Formula, Method, Shortest nearest-neighbor distance across the interface [Å], Interface dipole potential [eV]
fcc Ag(111)/rhombohedral Sb2Te2Se(0001), r2SCAN+rVV10, 2.82, 0.411
"P63/mmc Tb(10-10) on P-1 HfZrO4(001) [baddeleyite (001)], fit 2", r2SCAN+rVV10, 2.24, -0.286
cubic HfRu(111)/rhombohedral CdCl2(0001), r2SCAN+rVV10, 2.48, -0.250
fcc Cu(110)/orthorhombic V2MoO8(010), r2SCAN+rVV10, 1.91, -1.39